Calculated properties

Within r²SCAN + T-matrix and Boltzmann transport, a substitutional arsenic impurity (As_Ge) in germanium (q = +1, n_def = 1 × 10²⁰ cm⁻³, no scattering by free carriers) (remark: this method missed its lab check on dopants that give free carriers) is found to have a mean phonon-defect scattering rate from the force-constant change alone (0.5 THz) of 0.00063 ns⁻¹, a mean phonon-defect scattering rate from the force-constant change alone (1 THz) of 0.014 ns⁻¹, a mean phonon-defect scattering rate from the force-constant change alone (1.5 THz) of 0.11 ns⁻¹, a mean phonon-defect scattering rate from the force-constant change alone (2 THz) of 1.7 ns⁻¹, a mean phonon-defect scattering rate from the force-constant change alone (3 THz) of 3.0 ns⁻¹ and a mean phonon-defect scattering rate from the force-constant change alone (4 THz) of 0.98 ns⁻¹.
Within HSE06 (partly with r²SCAN force constants) + T-matrix and Boltzmann transport, a tantalum-on-aluminum substitution (Ta_Al) in zinc-blende aluminium phosphide (defect conc. 1E20/cm³, zero charge, 2 unpaired e⁻) (remark: the same calculation in r2SCAN missed its lab check; leaves out scattering by the defect's spin or reorientation) is found to have a mean phonon-defect scattering rate from the force-constant change alone (1 THz) of 0.069 ns⁻¹, a mean phonon-defect scattering rate from the force-constant change alone (1.5 THz) of 0.39 ns⁻¹, a mean phonon-defect scattering rate from the force-constant change alone (2 THz) of 1.4 ns⁻¹, a mean phonon-defect scattering rate from the force-constant change alone (3 THz) of 16 ns⁻¹, a mean phonon-defect scattering rate from the force-constant change alone (4 THz) of 65 ns⁻¹ and a mean phonon-defect scattering rate from the force-constant change alone (6 THz) of 37 ns⁻¹.
Interstitial Na in cubic BAs (F-43m) (charge +1, no free-carrier scattering, 1e20 defects/cm³) was studied in HSE06 (partly with r²SCAN force constants) + T-matrix and Boltzmann transport (remark: the same calculation in r2SCAN missed its lab check on dopants that give free carriers), where its mean phonon-defect scattering rate from the force-constant change alone (1.5 THz) equals 0.11 ns⁻¹, its mean phonon-defect scattering rate from the force-constant change alone (2 THz) equals 0.36 ns⁻¹, its mean phonon-defect scattering rate from the force-constant change alone (3 THz) equals 2.2 ns⁻¹, its mean phonon-defect scattering rate from the force-constant change alone (4 THz) equals 11 ns⁻¹, its mean phonon-defect scattering rate from the force-constant change alone (6 THz) equals 78 ns⁻¹ and its mean phonon-defect scattering rate from the force-constant change alone (8 THz) equals 83 ns⁻¹.
Within PBEsol (partly with r²SCAN force constants) + T-matrix and Boltzmann transport, the phosphorus interstitial (P_i) in 4H-carborundum (P63mc, #186) (4H phase, 1 × 10^20 cm^-3 of defects with charge +3, ignoring phonon scattering by free carriers) (remark: the same calculation in r2SCAN missed its lab check on dopants that give free carriers; the defect's scattering is probably a little low; from a small supercell, whose images affect the defect strongly; the force constants are rough) is found to have a mean phonon-defect scattering rate from the force-constant change alone (2 THz) of 0.078 ns⁻¹, a mean phonon-defect scattering rate from the force-constant change alone (3 THz) of 0.45 ns⁻¹, a mean phonon-defect scattering rate from the force-constant change alone (4 THz) of 1.7 ns⁻¹, a mean phonon-defect scattering rate from the force-constant change alone (6 THz) of 14 ns⁻¹, a mean phonon-defect scattering rate from the force-constant change alone (8 THz) of 150 ns⁻¹ and a mean phonon-defect scattering rate from the force-constant change alone (12 THz) of 160 ns⁻¹.
Within PBEsol (partly with r²SCAN force constants) + T-matrix and Boltzmann transport, Ca on Ga's site in β-Ga2O3 (C2/m) (octahedral Ga site, charge -1, no free-carrier scattering, 1e20 defects/cm³) (remark: the same calculation in r2SCAN missed its lab check on dopants that give free carriers; the defect's scattering is probably a little low; the longest shear waves are probably too slow) is found to have a mean phonon-defect scattering rate from the force-constant change alone (1 THz) of 0.32 ns⁻¹.
Within HSE06 (partly with r²SCAN force constants) + T-matrix and Boltzmann transport, a tin-on-gallium substitution (Sn_Ga) in gallium(III) arsenide (q = +1, n_def = 1 × 10²⁰ cm⁻³, no scattering by free carriers) (remark: the same calculation in r2SCAN missed its lab check on dopants that give free carriers; the defect's scattering is probably a little low) is found to have a mean phonon-defect scattering rate from the force-constant change alone (0.5 THz) of 0.0012 ns⁻¹, a mean phonon-defect scattering rate from the force-constant change alone (1 THz) of 0.027 ns⁻¹, a mean phonon-defect scattering rate from the force-constant change alone (1.5 THz) of 0.21 ns⁻¹, a mean phonon-defect scattering rate from the force-constant change alone (2 THz) of 2.0 ns⁻¹, a mean phonon-defect scattering rate from the force-constant change alone (3 THz) of 4.9 ns⁻¹ and a mean phonon-defect scattering rate from the force-constant change alone (4 THz) of 0.23 ns⁻¹.
In on Zn's site in wurtzite ZnO (P63mc) (charge +1, no free-carrier scattering, 1e20 defects/cm³) was studied in r²SCAN + T-matrix and Boltzmann transport (remark: this method missed its lab check on dopants that give free carriers; the defect's scattering is probably a little low; the longest shear waves are probably too slow), where its mean phonon-defect scattering rate from the force-constant change alone (0.5 THz) equals 0.014 ns⁻¹ and its mean phonon-defect scattering rate from the force-constant change alone (1 THz) equals 0.19 ns⁻¹.
Within HSE06 (partly with r²SCAN force constants) + T-matrix and Boltzmann transport, the nickel interstitial (Ni_i) in boron nitride (F-43m, #216) (defect charge +2, spin moment 2 μB, concentration 1·10²⁰ cm⁻³, neglecting scattering by free electrons and holes) (remark: the same calculation in r2SCAN missed its lab check on dopants that give free carriers; the defect's scattering is probably a little low; leaves out scattering by the defect's spin or reorientation) is found to have a mean phonon-defect scattering rate from the force-constant change alone (3 THz) of 1.1 ns⁻¹, a mean phonon-defect scattering rate from the force-constant change alone (4 THz) of 3.8 ns⁻¹, a mean phonon-defect scattering rate from the force-constant change alone (6 THz) of 27 ns⁻¹, a mean phonon-defect scattering rate from the force-constant change alone (8 THz) of 200 ns⁻¹, a mean phonon-defect scattering rate from the force-constant change alone (12 THz) of 260 ns⁻¹ and a mean phonon-defect scattering rate from the force-constant change alone (16 THz) of 180 ns⁻¹.
Bi on Mg's site in MgO (Fm-3m) (charge +1, no free-carrier scattering, 1e20 defects/cm³) was studied in PBEsol (partly with r²SCAN force constants) + T-matrix and Boltzmann transport (remark: the same calculation in r2SCAN missed its lab check on dopants that give free carriers; the defect's scattering is probably a little low), where its mean phonon-defect scattering rate from the force-constant change alone (2 THz) equals 0.25 ns⁻¹, its mean phonon-defect scattering rate from the force-constant change alone (3 THz) equals 1.7 ns⁻¹, its mean phonon-defect scattering rate from the force-constant change alone (4 THz) equals 7.3 ns⁻¹, its mean phonon-defect scattering rate from the force-constant change alone (6 THz) equals 92 ns⁻¹, its mean phonon-defect scattering rate from the force-constant change alone (8 THz) equals 160 ns⁻¹ and its mean phonon-defect scattering rate from the force-constant change alone (12 THz) equals 230 ns⁻¹.
Within r²SCAN + T-matrix and Boltzmann transport, Al on B's site in zinc-blende BP (F-43m) (neutral, 1e20 defects/cm³) (remark: this method missed its lab check) is found to have a mean phonon-defect scattering rate from the force-constant change alone (1.5 THz) of 0.037 ns⁻¹, a mean phonon-defect scattering rate from the force-constant change alone (2 THz) of 0.12 ns⁻¹, a mean phonon-defect scattering rate from the force-constant change alone (3 THz) of 0.66 ns⁻¹, a mean phonon-defect scattering rate from the force-constant change alone (4 THz) of 2.5 ns⁻¹, a mean phonon-defect scattering rate from the force-constant change alone (6 THz) of 34 ns⁻¹ and a mean phonon-defect scattering rate from the force-constant change alone (8 THz) of 140 ns⁻¹.
Within HSE06 (partly with r²SCAN force constants) + T-matrix and Boltzmann transport, a tin-on-aluminum substitution (Sn_Al) in sapphire (aluminium oxide) (q = +1, n_def = 1 × 10²⁰ cm⁻³, no scattering by free carriers) (remark: the same calculation in r2SCAN missed its lab check on dopants that give free carriers; the defect's scattering is probably a little low) is found to have a mean phonon-defect scattering rate from the force-constant change alone (2 THz) of 0.12 ns⁻¹, a mean phonon-defect scattering rate from the force-constant change alone (3 THz) of 0.67 ns⁻¹, a mean phonon-defect scattering rate from the force-constant change alone (4 THz) of 2.4 ns⁻¹, a mean phonon-defect scattering rate from the force-constant change alone (6 THz) of 17 ns⁻¹, a mean phonon-defect scattering rate from the force-constant change alone (8 THz) of 54 ns⁻¹ and a mean phonon-defect scattering rate from the force-constant change alone (12 THz) of 100 ns⁻¹.
Interstitial Mg in zinc-blende InP (F-43m) (charge +2, no free-carrier scattering, 1e20 defects/cm³) was studied in HSE06 (partly with r²SCAN force constants) + T-matrix and Boltzmann transport (remark: the same calculation in r2SCAN missed its lab check on dopants that give free carriers; the defect's scattering is probably a little low), where its mean phonon-defect scattering rate from the force-constant change alone (0.5 THz) equals 0.012 ns⁻¹, its mean phonon-defect scattering rate from the force-constant change alone (1 THz) equals 0.42 ns⁻¹, its mean phonon-defect scattering rate from the force-constant change alone (1.5 THz) equals 7.2 ns⁻¹, its mean phonon-defect scattering rate from the force-constant change alone (2 THz) equals 52 ns⁻¹ and its mean phonon-defect scattering rate from the force-constant change alone (3 THz) equals 74 ns⁻¹.
A germanium-on-zinc substitution (Ge_Zn) in IGZO (R3m, #160) (ordered cell, defect charge +2, defect density 1e20 cm⁻³, scattering by free carriers not included) was studied in HSE06 (partly with r²SCAN force constants) + T-matrix and Boltzmann transport (remark: the same calculation in r2SCAN missed its lab check on dopants that give free carriers; the defect's scattering is probably a little low; the real, disordered material conducts heat much less well), where its mean phonon-defect scattering rate from the force-constant change alone (0.5 THz) equals 0.037 ns⁻¹, its mean phonon-defect scattering rate from the force-constant change alone (1 THz) equals 0.70 ns⁻¹, its mean phonon-defect scattering rate from the force-constant change alone (1.5 THz) equals 5.0 ns⁻¹, its mean phonon-defect scattering rate from the force-constant change alone (2 THz) equals 36 ns⁻¹, its mean phonon-defect scattering rate from the force-constant change alone (3 THz) equals 51 ns⁻¹ and its mean phonon-defect scattering rate from the force-constant change alone (4 THz) equals 63 ns⁻¹.
Within PBEsol (partly with r²SCAN force constants) + T-matrix and Boltzmann transport, a cobalt-on-gallium substitution (Co_Ga) in gallium(III) nitride (defect charge -1, spin moment 3 μB, concentration 1·10²⁰ cm⁻³, neglecting scattering by free electrons and holes) (remark: the same calculation in r2SCAN missed its lab check on dopants that give free carriers; the defect's scattering is probably a little low; leaves out scattering by the defect's spin or reorientation) is found to have a mean phonon-defect scattering rate from the force-constant change alone (1 THz) of 0.029 ns⁻¹, a mean phonon-defect scattering rate from the force-constant change alone (1.5 THz) of 0.15 ns⁻¹, a mean phonon-defect scattering rate from the force-constant change alone (2 THz) of 0.49 ns⁻¹, a mean phonon-defect scattering rate from the force-constant change alone (3 THz) of 3.3 ns⁻¹, a mean phonon-defect scattering rate from the force-constant change alone (4 THz) of 31 ns⁻¹ and a mean phonon-defect scattering rate from the force-constant change alone (6 THz) of 36 ns⁻¹.
Within PBEsol (partly with r²SCAN force constants) + T-matrix and Boltzmann transport, an antimony-on-aluminum substitution (Sb_Al) in aluminium arsenide (q = +2, n_def = 1 × 10²⁰ cm⁻³, no scattering by free carriers) (remark: the same calculation in r2SCAN missed its lab check on dopants that give free carriers; the defect's scattering is probably a little low; from a small supercell, whose images affect the defect strongly) is found to have a mean phonon-defect scattering rate from the force-constant change alone (0.5 THz) of 0.0054 ns⁻¹, a mean phonon-defect scattering rate from the force-constant change alone (1 THz) of 0.15 ns⁻¹, a mean phonon-defect scattering rate from the force-constant change alone (1.5 THz) of 0.99 ns⁻¹, a mean phonon-defect scattering rate from the force-constant change alone (2 THz) of 11 ns⁻¹, a mean phonon-defect scattering rate from the force-constant change alone (3 THz) of 42 ns⁻¹ and a mean phonon-defect scattering rate from the force-constant change alone (4 THz) of 24 ns⁻¹.
A hydrogen-on-oxygen substitution (H_O) in monoclinic hafnium dioxide (1×10²⁰ defects per cm³ on 3-coordinated O sites, each of charge +1, excluding phonon scattering by free carriers) was studied in PBEsol (partly with r²SCAN force constants) + T-matrix and Boltzmann transport (remark: the same calculation in r2SCAN missed its lab check on dopants that give free carriers; the defect's scattering is probably a little low; the host's anharmonic force constants fit less well than usual), where its mean phonon-defect scattering rate from the force-constant change alone (1.5 THz) equals 1.1 ns⁻¹, its mean phonon-defect scattering rate from the force-constant change alone (2 THz) equals 4.2 ns⁻¹, its mean phonon-defect scattering rate from the force-constant change alone (3 THz) equals 18 ns⁻¹, its mean phonon-defect scattering rate from the force-constant change alone (4 THz) equals 27 ns⁻¹, its mean phonon-defect scattering rate from the force-constant change alone (6 THz) equals 53 ns⁻¹ and its mean phonon-defect scattering rate from the force-constant change alone (8 THz) equals 81 ns⁻¹.